First-principles data

r²SCAN+rVV10 run on Ba2AuN (space group P6_3/mmc) finished: volume = 27.6 Å³ per atom
r²SCAN+U run on FrFeF3 (space group C222_1) finished: volume = 17.5 Å³ per atom
r2SCAN meta-GGA run on Mg5Ag (space group P-62m) finished: volume = 20.6 Å³ per atom
r²SCAN+D4 run on POCl3 (space group P2_1/c) finished: volume = 24.9 Å³ per atom
r2SCAN meta-GGA run on BaMg2F6 (space group P4/mmm) finished: volume = 14.4 Å³ per atom
r2SCAN meta-GGA run on Nb4C2N (space group P2/c) finished: volume = 12.4 Å³ per atom
r²SCAN+rVV10 run on Na2Mg3Cl8 (space group R-3m) finished: volume = 22.9 Å³ per atom
r²SCAN+rVV10 run on SmBiPo (space group Pnma) finished: volume = 31.6 Å³ per atom
r2SCAN meta-GGA run on Y3Pt2Si (space group Pnma) finished: volume = 22.3 Å³ per atom
r²SCANh run on CsAlTiO4 (space group F-43m) finished: volume = 19.6 Å³ per atom
r2SCAN meta-GGA run on LiTiVO5 (space group Aem2) finished: volume = 12.0 Å³ per atom
r2SCAN meta-GGA run on ScPtBe (space group P6_3/mmc), no spin finished: volume = 15.5 Å³ per atom